Relaxed structures from a DFT study of Zn on S's site in free-standing monolayer 2H-WS2

They can include metastable forms and reference structures, such as a clean host or a free molecule. Learned potentials proposed many of the starting structures, and made any amorphous part.

A slab (S71W36Zn, charge +2), relaxed in r2SCAN+rVV10:
108
Lattice="19.0199 0 0 -9.5099 16.4717 0 0 0 19" pbc="T T F"
S 0 1.83 7.697
S 3.178 1.851 7.73
S 15.846 1.852 7.734
S -1.606 4.567 7.734
S 1.607 4.572 7.729
S -7.941 15.541 7.732
S 7.94 15.54 7.731
S 6.34 1.838 7.784
S 9.51 1.836 7.79
S 12.681 1.838 7.783
S 4.764 4.58 7.785
S 7.928 4.578 7.792
S 11.094 4.578 7.792
S 14.259 4.579 7.786
S -3.176 7.315 7.784
S 0 7.315 7.777
S 3.178 7.317 7.782
S 6.345 7.321 7.791
S 9.511 7.321 7.795
S 12.677 7.321 7.792
S -4.76 10.063 7.79
S -1.588 10.063 7.781
S 1.588 10.063 7.78
S 4.76 10.063 7.789
S 7.927 10.062 7.791
S 11.094 10.062 7.792
S -6.347 12.808 7.784
S -3.174 12.81 7.781
S 0 12.811 7.782
S 3.174 12.81 7.78
S 6.347 12.807 7.783
S 9.511 12.803 7.785
S -4.759 15.559 7.778
S -1.586 15.561 7.781
S 1.586 15.56 7.781
S 4.76 15.559 7.777
W -0.001 0.02 9.258
W 3.131 0.023 9.31
W 6.336 0.006 9.343
W 9.51 0.002 9.347
W 12.685 0.006 9.342
W 15.888 0.022 9.31
W -1.565 2.733 9.263
W 1.569 2.737 9.254
W 4.745 2.748 9.343
W 14.276 2.748 9.344
W 0.001 5.446 9.309
W 3.168 5.48 9.342
W 15.854 5.479 9.344
W -1.588 8.228 9.342
W 1.589 8.228 9.341
W -3.171 10.98 9.348
W 0 10.976 9.343
W 3.172 10.98 9.347
W -4.763 13.727 9.343
W -1.589 13.729 9.344
W 1.589 13.728 9.343
W 4.763 13.727 9.341
W 7.933 13.734 9.343
W 11.087 13.735 9.345
W 7.922 2.748 9.354
W 11.099 2.748 9.354
W 6.344 5.492 9.355
W 9.511 5.491 9.359
W 12.678 5.492 9.356
W 4.756 8.232 9.353
W 7.926 8.236 9.359
W 11.095 8.235 9.359
W 14.265 8.231 9.354
W 6.344 10.983 9.353
W 9.511 10.978 9.356
W 12.676 10.983 9.355
S 3.114 1.826 10.877
S 6.329 1.829 10.91
S 9.511 1.829 10.914
S 12.692 1.828 10.91
S 15.905 1.825 10.877
S -1.552 4.529 10.878
S 1.555 4.53 10.875
S 4.752 4.574 10.91
S 7.924 4.574 10.922
S 11.097 4.574 10.922
S 14.268 4.573 10.911
S -3.162 7.311 10.91
S 0.001 7.286 10.887
S 3.164 7.311 10.909
S 6.339 7.321 10.921
S 9.511 7.321 10.924
S 12.683 7.32 10.922
S -4.754 10.066 10.915
S -1.582 10.059 10.907
S 1.584 10.059 10.907
S 4.754 10.066 10.914
S 7.925 10.068 10.921
S 11.096 10.068 10.922
S -6.344 12.822 10.911
S -3.174 12.816 10.908
S 0 12.811 10.904
S 3.175 12.816 10.907
S 6.345 12.822 10.909
S 9.51 12.815 10.911
S -7.948 15.608 10.878
S -4.785 15.574 10.888
S -1.591 15.558 10.908
S 1.592 15.558 10.907
S 4.785 15.573 10.887
S 7.949 15.605 10.876
Zn 0.034 1.824 11.303

A slab (S71W36Zn, charge +2), relaxed in r2SCAN+rVV10:
108
Lattice="19.0199 0 0 -9.5099 16.4717 0 0 0 19" pbc="T T F"
S 0.005 1.832 7.677
S 15.839 1.848 7.714
S 3.16 1.86 7.732
S -1.603 4.58 7.7
S 1.607 4.551 7.732
S -7.929 15.538 7.701
S 7.936 15.537 7.714
S 6.334 1.84 7.772
S 9.509 1.837 7.777
S 12.683 1.841 7.772
S 4.757 4.576 7.776
S 7.922 4.577 7.779
S 11.088 4.577 7.775
S 14.254 4.577 7.762
S -3.176 7.322 7.754
S 0.006 7.316 7.754
S 3.176 7.31 7.771
S 6.34 7.317 7.779
S 9.505 7.318 7.777
S 12.673 7.32 7.767
S -4.758 10.064 7.762
S -1.583 10.066 7.757
S 1.592 10.064 7.764
S 4.761 10.061 7.777
S 7.923 10.059 7.775
S 11.091 10.061 7.768
S -6.342 12.805 7.755
S -3.169 12.813 7.757
S 0.005 12.814 7.764
S 3.179 12.811 7.768
S 6.352 12.808 7.772
S 9.506 12.8 7.763
S -4.756 15.563 7.755
S -1.583 15.563 7.764
S 1.589 15.563 7.768
S 4.761 15.56 7.768
W 0.009 0.013 9.223
W -1.569 2.745 9.222
W 3.136 0.019 9.291
W 6.335 0.005 9.326
W 9.511 0.003 9.333
W 12.687 0.009 9.331
W 15.892 0.024 9.298
W 1.549 2.724 9.275
W 4.739 2.746 9.336
W 7.919 2.747 9.341
W 11.098 2.749 9.341
W 14.278 2.753 9.329
W -3.168 5.485 9.312
W 0 5.451 9.29
W 3.163 5.476 9.335
W 6.338 5.489 9.345
W 9.507 5.49 9.343
W 12.676 5.493 9.334
W -1.586 8.229 9.316
W 1.588 8.228 9.325
W 4.754 8.229 9.341
W 7.924 8.233 9.343
W 11.094 8.235 9.336
W 14.264 8.233 9.326
W -3.17 10.981 9.322
W 0.002 10.978 9.323
W 3.174 10.98 9.333
W 6.345 10.981 9.341
W 9.51 10.975 9.334
W 12.678 10.982 9.327
W -7.928 13.73 9.314
W -4.761 13.728 9.317
W -1.586 13.729 9.324
W 1.592 13.73 9.329
W 4.767 13.728 9.331
W 7.939 13.733 9.33
S -1.561 4.537 10.844
S -7.946 15.596 10.845
S 3.107 1.823 10.865
S 6.326 1.825 10.897
S 9.509 1.83 10.901
S 12.694 1.834 10.896
S 15.91 1.823 10.877
S 1.547 4.524 10.864
S 4.747 4.571 10.904
S 7.923 4.573 10.909
S 11.097 4.577 10.905
S 14.271 4.583 10.888
S -3.163 7.313 10.882
S -0.003 7.289 10.867
S 3.159 7.311 10.897
S 6.337 7.319 10.909
S 9.512 7.321 10.906
S 12.684 7.323 10.897
S -4.753 10.067 10.887
S -1.584 10.059 10.883
S 1.582 10.06 10.89
S 4.754 10.065 10.901
S 7.928 10.066 10.905
S 11.099 10.067 10.897
S -6.342 12.82 10.883
S -3.174 12.815 10.883
S 0.001 12.811 10.886
S 3.176 12.816 10.894
S 6.35 12.821 10.897
S 9.52 12.812 10.889
S -4.783 15.57 10.868
S -1.591 15.556 10.89
S 1.592 15.559 10.894
S 4.785 15.574 10.876
S 7.949 15.612 10.877
Zn -0.468 1.559 11.323

A slab (S71W36Zn, charge +2, net moment 2 μB), relaxed in r2SCAN+rVV10:
108
Lattice="19.0199 0 0 -9.5099 16.4717 0 0 0 19" pbc="T T F"
S -1.6 4.614 7.75
S -0.011 1.826 7.771
S 6.332 1.84 7.833
S 9.506 1.836 7.836
S 12.681 1.839 7.826
S 15.837 1.835 7.773
S 3.156 1.852 7.799
S 1.596 4.549 7.803
S 4.747 4.571 7.842
S 7.916 4.577 7.841
S 11.087 4.575 7.83
S 14.252 4.578 7.811
S -3.175 7.333 7.804
S 0.008 7.324 7.812
S 3.174 7.307 7.837
S 6.337 7.313 7.842
S 9.5 7.316 7.834
S 12.672 7.323 7.819
S -4.756 10.066 7.812
S -1.578 10.072 7.813
S 1.598 10.065 7.827
S 4.759 10.059 7.84
S 7.921 10.061 7.833
S 11.092 10.06 7.82
S -6.333 12.801 7.804
S -3.16 12.812 7.812
S 0.01 12.815 7.824
S 3.182 12.815 7.832
S 6.351 12.809 7.83
S 9.505 12.801 7.815
S -7.903 15.525 7.752
S 7.93 15.548 7.78
S -4.746 15.558 7.808
S -1.577 15.566 7.824
S 1.595 15.563 7.83
S 4.766 15.561 7.83
W 3.15 0.002 9.349
W 1.541 2.709 9.346
W -1.592 2.807 9.286
W -9.45 16.446 9.292
W 6.336 0.001 9.382
W 9.519 0.001 9.392
W 12.691 0.014 9.389
W 15.885 0.021 9.361
W 4.737 2.739 9.398
W 11.095 2.747 9.394
W 7.918 2.75 9.4
W 14.28 2.751 9.374
W -3.175 5.499 9.359
W -0.009 5.468 9.352
W 3.156 5.475 9.4
W 6.33 5.484 9.406
W 9.51 5.487 9.398
W 12.676 5.498 9.382
W -4.753 8.236 9.374
W -1.586 8.24 9.369
W 1.584 8.229 9.386
W 4.756 8.226 9.403
W 7.922 8.237 9.4
W 11.089 8.233 9.387
W -6.339 10.983 9.375
W -3.171 10.979 9.373
W 0.009 10.979 9.382
W 3.176 10.987 9.395
W 6.343 10.981 9.398
W 9.515 10.975 9.385
W -7.919 13.719 9.361
W -4.751 13.722 9.368
W -1.581 13.734 9.38
W 1.591 13.729 9.39
W 4.774 13.729 9.391
W 7.94 13.739 9.378
S 3.109 1.804 10.929
S 12.699 1.84 10.949
S 15.914 1.846 10.921
S 1.533 4.524 10.929
S -1.578 4.574 10.914
S 14.271 4.583 10.933
S -3.167 7.321 10.931
S -0.007 7.301 10.926
S 12.684 7.325 10.943
S -4.753 10.067 10.936
S -1.584 10.064 10.936
S 1.585 10.063 10.948
S 11.102 10.067 10.945
S -6.336 12.814 10.931
S -3.17 12.812 10.934
S 0.001 12.812 10.943
S 9.521 12.814 10.937
S -7.916 15.565 10.915
S -4.772 15.559 10.924
S -1.587 15.558 10.946
S 4.787 15.575 10.935
S 7.975 15.612 10.921
S 6.327 1.822 10.954
S 9.511 1.83 10.956
S 4.74 4.565 10.965
S 7.922 4.574 10.964
S 11.101 4.578 10.954
S 3.156 7.31 10.957
S 6.338 7.317 10.965
S 9.511 7.321 10.957
S 4.756 10.066 10.959
S 7.931 10.07 10.957
S 3.181 12.82 10.953
S 6.359 12.825 10.952
S 1.598 15.561 10.952
Zn -0.216 1.723 11.25

A slab (S71W36Zn, net moment 2 μB), relaxed in r2SCAN+rVV10:
108
Lattice="19.0199 0 0 -9.5099 16.4717 0 0 0 19" pbc="T T F"
S 3.194 1.826 7.817
S 15.827 1.826 7.819
S -1.593 4.597 7.819
S 1.593 4.599 7.817
S -7.909 15.538 7.818
S 7.91 15.538 7.818
S 0 1.83 7.851
S 6.347 1.831 7.861
S 9.51 1.83 7.869
S 12.674 1.831 7.861
S 4.761 4.578 7.86
S 7.928 4.576 7.869
S 11.093 4.576 7.869
S 14.26 4.578 7.861
S -3.174 7.326 7.861
S 0 7.326 7.858
S 3.175 7.326 7.86
S 6.342 7.322 7.869
S 9.51 7.32 7.872
S 12.678 7.322 7.869
S -4.755 10.065 7.869
S -1.585 10.068 7.865
S 1.586 10.069 7.865
S 4.756 10.066 7.869
S 7.925 10.063 7.869
S 11.096 10.063 7.869
S -6.337 12.804 7.861
S -3.168 12.809 7.865
S 0.001 12.811 7.868
S 3.169 12.809 7.865
S 6.338 12.804 7.86
S 9.511 12.804 7.86
S -4.749 15.553 7.858
S -1.582 15.555 7.865
S 1.583 15.556 7.865
S 4.751 15.553 7.859
W 3.159 0.007 9.4
W 6.341 0.001 9.423
W 9.51 -0.001 9.43
W 12.68 0.001 9.424
W 15.863 0.007 9.401
W 4.754 2.742 9.414
W 7.924 2.745 9.431
W 11.096 2.745 9.431
W 14.266 2.742 9.415
W 1.617 2.764 9.355
W 17.405 2.763 9.359
W -3.167 5.491 9.415
W 0 5.477 9.401
W 3.167 5.491 9.414
W 6.341 5.491 9.429
W 9.51 5.49 9.434
W 12.679 5.491 9.429
W -4.754 8.235 9.431
W -1.586 8.236 9.424
W 1.587 8.236 9.423
W 4.755 8.235 9.43
W 7.925 8.235 9.434
W 11.095 8.235 9.434
W -6.34 10.981 9.431
W -3.169 10.981 9.43
W 0.001 10.98 9.429
W 3.17 10.981 9.43
W 6.341 10.981 9.43
W 9.51 10.98 9.429
W -7.922 13.729 9.415
W -4.755 13.724 9.424
W -1.585 13.726 9.429
W 1.586 13.726 9.429
W 4.757 13.724 9.423
W 7.924 13.728 9.414
W 9.51 16.435 9.356
S 3.141 1.828 10.966
S 6.332 1.829 10.987
S 9.51 1.829 10.993
S 12.688 1.829 10.987
S 15.878 1.828 10.967
S -1.569 4.552 10.967
S 1.57 4.552 10.965
S 4.749 4.572 10.98
S 7.923 4.574 10.995
S 11.097 4.574 10.995
S 14.271 4.572 10.981
S -3.165 7.314 10.987
S 0.001 7.306 10.974
S 3.166 7.314 10.986
S 6.338 7.319 10.994
S 9.51 7.32 10.997
S 12.682 7.319 10.995
S -4.754 10.066 10.993
S -1.584 10.063 10.991
S 1.585 10.062 10.991
S 4.755 10.066 10.993
S 7.926 10.068 10.994
S 11.095 10.068 10.995
S -6.343 12.818 10.987
S -3.172 12.813 10.991
S 0.001 12.811 10.992
S 3.173 12.813 10.991
S 6.344 12.818 10.987
S 9.511 12.818 10.981
S -7.937 15.583 10.966
S -4.768 15.564 10.974
S -1.588 15.557 10.991
S 1.589 15.557 10.991
S 4.768 15.563 10.974
S 7.938 15.581 10.966
Zn 0.008 1.828 11.183

A slab (S71W36Zn), relaxed in r2SCAN+rVV10:
108
Lattice="19.0199 0 0 -9.5099 16.4717 0 0 0 19" pbc="T T F"
S 0.021 1.843 7.832
S 3.221 1.825 7.808
S 6.363 1.83 7.846
S 15.817 1.829 7.802
S 1.606 4.621 7.809
S 4.782 4.591 7.837
S 3.181 7.339 7.847
S 3.155 12.799 7.849
S 1.568 15.549 7.849
S 4.724 15.538 7.829
S 7.909 15.53 7.803
S 9.516 1.83 7.857
S 12.672 1.832 7.852
S -1.578 4.543 7.856
S 7.946 4.583 7.857
S 11.108 4.582 7.87
S 14.275 4.577 7.876
S -3.168 7.302 7.885
S -0.005 7.313 7.866
S 6.357 7.335 7.858
S 9.527 7.33 7.876
S 12.69 7.323 7.888
S -4.76 10.063 7.893
S -1.596 10.056 7.879
S 1.576 10.062 7.86
S 4.759 10.07 7.858
S 7.937 10.074 7.871
S 11.102 10.074 7.888
S -6.355 12.822 7.885
S -3.184 12.805 7.879
S -0.015 12.801 7.863
S 6.339 12.803 7.854
S 9.517 12.82 7.877
S -1.592 15.55 7.859
S -7.95 15.579 7.856
S -4.763 15.555 7.865
W 1.665 2.789 9.342
W 3.166 0.042 9.408
W 6.339 0.005 9.418
W 18.899 0.028 9.366
W 17.395 2.628 9.364
W 7.935 2.749 9.418
W 11.098 2.744 9.424
W 14.266 2.728 9.419
W 4.778 2.754 9.394
W -3.152 5.463 9.437
W 0.034 5.464 9.408
W 3.19 5.505 9.395
W 6.357 5.5 9.413
W 9.521 5.494 9.431
W 12.689 5.485 9.442
W -1.583 8.222 9.44
W 1.589 8.232 9.42
W 4.763 8.242 9.419
W 7.934 8.244 9.432
W 11.103 8.24 9.448
W -3.173 10.979 9.447
W -0.005 10.974 9.43
W 3.165 10.977 9.419
W 6.34 10.984 9.425
W 9.51 10.992 9.443
W -4.765 13.735 9.439
W -1.593 13.725 9.43
W 1.576 13.721 9.416
W 4.743 13.717 9.406
W 7.911 13.736 9.42
W -7.94 13.756 9.438
W -0.005 16.469 9.418
W 3.156 16.465 9.405
W 6.322 16.462 9.377
W -4.746 8.227 9.454
W -6.343 10.993 9.454
S 6.343 1.838 10.975
S 9.511 1.827 10.983
S 12.679 1.815 10.979
S 15.853 1.773 10.975
S 3.18 1.859 10.965
S -1.535 4.47 10.954
S 1.616 4.567 10.965
S 4.77 4.583 10.962
S 7.931 4.577 10.984
S 11.1 4.568 10.996
S 14.278 4.553 10.995
S -3.153 7.293 11.007
S 0.012 7.293 10.981
S 3.179 7.318 10.976
S 6.345 7.324 10.984
S 9.513 7.322 11
S 12.686 7.313 11.011
S -4.754 10.066 11.013
S -1.581 10.057 11.001
S 1.586 10.058 10.986
S 4.753 10.068 10.984
S 7.921 10.074 10.997
S 11.092 10.075 11.011
S -6.355 12.84 11.008
S -3.175 12.818 11.001
S -0.002 12.809 10.987
S 3.163 12.809 10.977
S 6.327 12.818 10.98
S 9.498 12.834 10.996
S -4.771 15.58 10.98
S -1.591 15.561 10.986
S 1.58 15.552 10.976
S 4.744 15.55 10.957
S 7.877 15.589 10.976
S -7.99 15.654 10.953
Zn 0.154 1.921 11.198

A slab (S71W36Zn, charge +1, net moment 1 μB), relaxed in r2SCAN+rVV10:
108
Lattice="19.0199 0 0 -9.5099 16.4717 0 0 0 19" pbc="T T F"
S 0.011 1.826 7.779
S 3.189 1.834 7.782
S 6.344 1.836 7.833
S 9.515 1.835 7.844
S 12.688 1.839 7.841
S 15.861 1.851 7.806
S -1.595 4.551 7.811
S 1.603 4.614 7.757
S 4.771 4.58 7.819
S 7.937 4.576 7.838
S 11.105 4.575 7.849
S -3.173 7.307 7.845
S -0.007 7.325 7.821
S 3.178 7.335 7.813
S 6.351 7.322 7.827
S 9.521 7.317 7.843
S -4.758 10.06 7.849
S -1.595 10.066 7.836
S 1.579 10.071 7.822
S 4.756 10.067 7.822
S 7.931 10.06 7.83
S 11.101 10.059 7.843
S -6.347 12.809 7.84
S -3.18 12.812 7.841
S -0.01 12.815 7.833
S 3.162 12.812 7.821
S 6.334 12.799 7.815
S 9.515 12.8 7.826
S -7.929 15.545 7.792
S 7.908 15.524 7.763
S -4.764 15.56 7.838
S -1.591 15.562 7.838
S 1.579 15.562 7.832
S 4.746 15.558 7.818
S 14.272 4.573 7.851
S 12.686 7.314 7.851
W 1.597 2.804 9.293
W 9.453 16.449 9.306
W 3.136 0.022 9.371
W 6.331 0.008 9.398
W 9.507 0.002 9.401
W 12.681 0.001 9.392
W 15.872 0 9.36
W -1.545 2.708 9.351
W 7.924 2.748 9.403
W 11.103 2.745 9.409
W 14.284 2.74 9.407
W 4.748 2.753 9.382
W -3.155 5.473 9.409
W 0.013 5.468 9.361
W 3.174 5.5 9.368
W 6.347 5.495 9.392
W 9.516 5.489 9.408
W 12.687 5.486 9.416
W -4.75 8.228 9.413
W -1.586 8.232 9.396
W 1.588 8.237 9.379
W 4.759 8.238 9.385
W 7.929 8.235 9.397
W 11.1 8.233 9.411
W -3.174 10.982 9.405
W -0.003 10.981 9.392
W 3.168 10.982 9.384
W 6.34 10.978 9.387
W 9.51 10.976 9.397
W 12.676 10.982 9.409
W -4.767 13.73 9.401
W -1.593 13.73 9.4
W 1.583 13.728 9.391
W 4.754 13.722 9.379
W 7.918 13.721 9.374
W 11.082 13.734 9.39
S 3.113 1.848 10.929
S 15.908 1.804 10.939
S -1.532 4.524 10.937
S 1.581 4.574 10.923
S 4.752 4.584 10.943
S 0.008 7.302 10.936
S 3.171 7.321 10.942
S 1.586 10.062 10.948
S 4.753 10.067 10.948
S 3.172 12.812 10.947
S 6.337 12.811 10.944
S 9.5 12.813 10.949
S -7.972 15.609 10.931
S -4.785 15.575 10.947
S 4.771 15.559 10.935
S 7.917 15.564 10.928
S 6.324 1.838 10.959
S 9.51 1.83 10.967
S 12.694 1.821 10.965
S 7.923 4.578 10.965
S 11.099 4.572 10.976
S 14.279 4.566 10.975
S -3.155 7.309 10.969
S 6.338 7.323 10.955
S 9.509 7.321 10.969
S 12.685 7.318 10.978
S -4.755 10.066 10.971
S -1.582 10.063 10.961
S 7.921 10.067 10.958
S 11.091 10.067 10.97
S -6.355 12.824 10.964
S -3.178 12.818 10.965
S -0.001 12.812 10.956
S -1.594 15.561 10.963
S 1.588 15.555 10.957
Zn 0.205 1.74 11.243

A slab (S71W36Zn, charge +1, net moment 1 μB), relaxed in r2SCAN+rVV10:
108
Lattice="19.0199 0 0 -9.5099 16.4717 0 0 0 19" pbc="T T F"
S 0.001 1.83 7.504
S 6.339 1.837 7.627
S 9.51 1.835 7.636
S 12.682 1.837 7.627
S 3.168 1.85 7.575
S 15.855 1.852 7.575
S -1.601 4.562 7.575
S 1.601 4.562 7.575
S 4.76 4.578 7.627
S 7.927 4.578 7.64
S 11.094 4.578 7.64
S 14.26 4.579 7.627
S -3.175 7.316 7.627
S 0 7.318 7.615
S 3.176 7.315 7.627
S 6.343 7.32 7.641
S 9.51 7.321 7.645
S 12.677 7.321 7.64
S -4.759 10.063 7.637
S -1.587 10.064 7.628
S 1.588 10.064 7.628
S 4.76 10.063 7.636
S 7.927 10.063 7.64
S 11.094 10.063 7.641
S -6.347 12.809 7.628
S -3.173 12.81 7.628
S 0.001 12.811 7.628
S 3.174 12.81 7.627
S 6.348 12.809 7.627
S 9.511 12.805 7.627
S -7.944 15.548 7.575
S 7.946 15.549 7.574
S -4.756 15.557 7.615
S -1.585 15.56 7.628
S 1.587 15.56 7.627
S 4.759 15.558 7.615
W 3.136 0.02 9.146
W 15.886 0.02 9.146
W 0.002 0.056 9.094
W -1.535 2.717 9.096
W 1.538 2.716 9.094
W 0 5.45 9.147
W 6.332 0.005 9.185
W 9.511 0.002 9.193
W 12.69 0.005 9.184
W 4.738 2.746 9.182
W 7.921 2.746 9.199
W 11.101 2.746 9.199
W 14.283 2.747 9.182
W -3.162 5.475 9.182
W 3.162 5.474 9.182
W 6.338 5.489 9.201
W 9.51 5.49 9.207
W 12.683 5.489 9.201
W -4.753 8.231 9.2
W -1.585 8.226 9.185
W 1.586 8.225 9.185
W 4.753 8.231 9.199
W 7.925 8.236 9.207
W 11.095 8.236 9.207
W -6.343 10.985 9.2
W -3.171 10.98 9.194
W 0.001 10.977 9.189
W 3.172 10.98 9.193
W 6.344 10.985 9.199
W 9.51 10.984 9.201
W -7.934 13.741 9.182
W -4.764 13.731 9.185
W -1.587 13.728 9.19
W 1.589 13.728 9.189
W 4.765 13.731 9.184
W 7.936 13.741 9.181
S 3.092 1.829 10.707
S 15.928 1.829 10.707
S -1.545 4.508 10.707
S 1.545 4.507 10.707
S 0 7.282 10.73
S -7.963 15.625 10.707
S -4.788 15.576 10.73
S 4.79 15.576 10.729
S 7.965 15.625 10.705
S 6.32 1.828 10.751
S 9.511 1.828 10.76
S 12.701 1.829 10.751
S 4.742 4.567 10.753
S 7.921 4.572 10.767
S 11.1 4.572 10.767
S 14.279 4.568 10.753
S -3.158 7.304 10.751
S 3.159 7.303 10.751
S 6.335 7.318 10.767
S 9.51 7.32 10.772
S 12.685 7.318 10.767
S -4.753 10.067 10.76
S -1.582 10.057 10.751
S 1.584 10.057 10.751
S 4.754 10.067 10.76
S 7.924 10.072 10.767
S 11.096 10.072 10.767
S -6.349 12.83 10.751
S -3.176 12.817 10.751
S 0.001 12.811 10.751
S 3.178 12.818 10.751
S 6.35 12.83 10.751
S 9.51 12.827 10.753
S -1.593 15.559 10.751
S 1.595 15.559 10.751
Zn 0.009 1.829 11.496

A slab (S71W36Zn, charge +1, net moment 3 μB), relaxed in r2SCAN+rVV10:
108
Lattice="19.0199 0 0 -9.5099 16.4717 0 0 0 19" pbc="T T F"
S 0 1.831 7.849
S 3.197 1.824 7.813
S 15.824 1.823 7.814
S -1.59 4.597 7.812
S 1.591 4.597 7.811
S 0 7.331 7.849
S -7.911 15.537 7.815
S 7.912 15.537 7.815
S 6.347 1.829 7.854
S 9.511 1.832 7.862
S 12.675 1.83 7.855
S 4.761 4.58 7.852
S 7.93 4.575 7.862
S 11.091 4.575 7.862
S 14.259 4.58 7.854
S -3.176 7.324 7.854
S 3.177 7.325 7.852
S 6.341 7.32 7.861
S 9.51 7.322 7.864
S 12.68 7.321 7.862
S -4.756 10.068 7.862
S -1.584 10.068 7.858
S 1.585 10.068 7.857
S 4.756 10.068 7.861
S 7.927 10.062 7.862
S 11.094 10.062 7.862
S -6.336 12.803 7.854
S -3.169 12.807 7.859
S 0 12.813 7.861
S 3.17 12.808 7.859
S 6.337 12.803 7.854
S 9.51 12.806 7.853
S -4.749 15.555 7.852
S -1.579 15.554 7.859
S 1.581 15.554 7.859
S 4.749 15.555 7.853
W 1.623 2.76 9.349
W 3.156 0.005 9.394
W 9.51 0.004 9.424
W 12.675 -0.002 9.417
W 15.865 0.004 9.396
W 4.756 2.747 9.407
W 7.921 2.742 9.424
W 11.1 2.743 9.424
W 14.265 2.747 9.408
W 17.398 2.759 9.351
W -3.161 5.487 9.407
W 0.001 5.486 9.392
W 3.162 5.487 9.405
W 6.345 5.488 9.421
W 9.51 5.495 9.426
W 12.675 5.488 9.422
W -4.754 8.24 9.423
W -1.591 8.233 9.415
W 1.592 8.233 9.414
W 4.755 8.24 9.422
W 7.921 8.233 9.426
W 11.1 8.233 9.426
W -3.165 10.978 9.423
W 0.001 10.985 9.421
W 3.166 10.978 9.422
W 6.345 10.979 9.423
W 9.51 10.985 9.422
W 12.676 10.979 9.424
W -7.918 13.726 9.408
W -4.755 13.729 9.417
W -1.589 13.724 9.422
W 1.59 13.724 9.422
W 4.757 13.729 9.417
W 7.92 13.726 9.408
W 9.51 16.44 9.354
W -3.164 16.47 9.416
S 3.145 1.828 10.958
S 6.331 1.828 10.979
S 9.51 1.831 10.986
S 12.689 1.829 10.98
S 15.876 1.827 10.959
S -1.565 4.551 10.957
S 1.567 4.551 10.956
S 4.749 4.575 10.972
S 7.925 4.574 10.986
S 11.095 4.573 10.987
S 14.271 4.575 10.973
S -3.167 7.312 10.978
S 0.001 7.31 10.965
S 3.168 7.312 10.977
S 6.336 7.317 10.985
S 9.51 7.322 10.989
S 12.684 7.318 10.986
S -4.754 10.068 10.985
S -1.582 10.061 10.982
S 1.583 10.061 10.982
S 4.755 10.068 10.985
S 7.927 10.066 10.986
S 11.094 10.066 10.986
S -6.341 12.817 10.979
S -3.173 12.811 10.983
S 0 12.812 10.984
S 3.175 12.812 10.983
S 6.342 12.816 10.979
S 9.511 12.819 10.973
S -7.937 15.581 10.958
S -4.766 15.565 10.966
S -1.586 15.556 10.984
S 1.587 15.556 10.984
S 4.767 15.565 10.966
S 7.94 15.581 10.959
Zn 0.004 1.836 11.189

A slab (S71W36Zn, charge +2), relaxed in HSE06:
108
Lattice="18.9535 0 0 -9.4768 16.4142 0 0 0 19" pbc="T T F"
S -0.003 1.822 7.672
S 3.158 1.845 7.704
S 12.632 1.829 7.749
S 15.787 1.844 7.703
S -1.605 4.548 7.704
S 1.598 4.548 7.704
S -3.169 7.287 7.75
S -0.004 7.285 7.744
S -1.587 10.025 7.747
S 1.578 10.025 7.747
S -6.33 12.761 7.75
S -3.168 12.763 7.747
S -0.005 12.764 7.747
S 3.158 12.763 7.746
S 6.321 12.76 7.749
S -7.92 15.486 7.704
S -4.749 15.504 7.744
S -1.585 15.504 7.747
S 1.576 15.504 7.746
S 4.739 15.503 7.743
S 7.911 15.485 7.703
S 6.312 1.83 7.75
S 9.472 1.827 7.755
S 4.74 4.56 7.753
S 7.895 4.56 7.757
S 11.051 4.56 7.757
S 14.205 4.56 7.752
S 3.161 7.287 7.75
S 6.317 7.292 7.757
S 9.473 7.293 7.76
S 12.628 7.293 7.757
S -4.747 10.026 7.755
S 4.739 10.025 7.755
S 7.895 10.025 7.757
S 11.051 10.025 7.757
S 9.473 12.757 7.752
W -0.005 0.019 9.229
W -1.566 2.722 9.229
W 1.558 2.723 9.23
W 3.117 0.019 9.276
W 6.308 0.004 9.304
W 9.472 -0.001 9.308
W 12.636 0.003 9.303
W 15.827 0.018 9.274
W 4.724 2.736 9.308
W 7.89 2.736 9.315
W 11.056 2.736 9.315
W 14.221 2.735 9.306
W -0.004 5.426 9.276
W 3.152 5.459 9.308
W 6.316 5.47 9.317
W 9.473 5.469 9.319
W 12.63 5.47 9.317
W 15.794 5.458 9.307
W -1.586 8.197 9.304
W 1.578 8.197 9.304
W 4.735 8.2 9.315
W 7.894 8.204 9.319
W 11.052 8.204 9.319
W 14.211 8.2 9.315
W -3.165 10.939 9.308
W -0.004 10.936 9.304
W 3.156 10.939 9.308
W 6.318 10.942 9.314
W 9.473 10.938 9.317
W 12.628 10.942 9.315
W -4.751 13.678 9.304
W -1.588 13.678 9.304
W 1.579 13.678 9.304
W 4.742 13.677 9.303
W 7.9 13.683 9.306
W 11.044 13.684 9.307
S 3.106 1.816 10.841
S 15.839 1.815 10.839
S -1.554 4.516 10.84
S 1.546 4.518 10.84
S -0.004 7.261 10.846
S -7.923 15.546 10.84
S -4.77 15.516 10.846
S 4.761 15.515 10.845
S 7.911 15.544 10.839
S 6.304 1.82 10.868
S 9.473 1.82 10.871
S 12.641 1.819 10.867
S 4.733 4.556 10.871
S 7.893 4.556 10.878
S 11.053 4.556 10.878
S 14.213 4.555 10.87
S -3.156 7.284 10.867
S 3.149 7.285 10.868
S 6.312 7.293 10.878
S 9.473 7.293 10.88
S 12.633 7.292 10.878
S -4.742 10.029 10.871
S -1.582 10.022 10.863
S 1.573 10.023 10.863
S 4.733 10.029 10.871
S 7.893 10.03 10.877
S 11.053 10.03 10.878
S -6.326 12.774 10.868
S -3.168 12.769 10.864
S -0.004 12.764 10.861
S 3.159 12.768 10.863
S 6.317 12.773 10.867
S 9.472 12.766 10.87
S -1.59 15.501 10.864
S 1.581 15.501 10.863
Zn -0.004 1.82 11.328
